Computed values

Sn-doped CaTiO<sub>3</sub> perovskite (1 Sn replacing Ti per 8 f.u.), unstressed / DFT (PBEsol) (remark: not checked against measurements) / relative energy ΔE referenced to 0.875 perovskite CaTiO<sub>3</sub> and 0.125 perovskite CaSnO<sub>3</sub> 23.5 meV per formula unit